Calculated properties

At the r2SCAN+rVV10 level, amorphous Ta₀.₃₈Nb₀.₃Zr₀.₂₂Y₀.₁O₂.₂₉ (remark: a learned potential made the glass) shows a Cahill-Pohl minimum thermal conductivity at 300 K of 0.84 W/(m K), a Cahill-Pohl minimum thermal conductivity at high temperature of 0.91 W/(m K), a longitudinal speed of sound of 4.57 km/s and a transverse speed of sound of 2.44 km/s.